First-principles data

| Compound | System | Functional | Remark | Result |
|---|---|---|---|---|
| tetragonal (P42/nmc) Hf0.5Zr0.5O2 with Cd on 6.25% of the cation sites and compensating vacancies on 3.12% of the O sites | stress-free, one quasi-random Hf15Zr15Cd2O62 cell | r2SCAN+rVV10 | the tetragonal cell is distorted, and is tetragonal only on average | effective coordination number (ECN) of Cd 6.4; average bond length of Cd 2.336 Å; effective coordination number (ECN) of Hf 6.6; average bond length of Hf 2.125 Å; effective coordination number (ECN) of Zr 6.8; average bond length of Zr 2.158 Å |
| clean Si(001)-(2×1) surface | band of the wag of NH2 bonded to Si (one mode per cell) at the reacting site after the step NH3(g) → NH2* + H* (at the two atoms of one dimer (bare Si and bare Si)), 2.4 nm² per periodic cell | GGA-PBEsol | not checked against measurements; the product may have lower forms | integrated IR absorption intensity per cell, polarised along the surface normal 0.1 km/mol |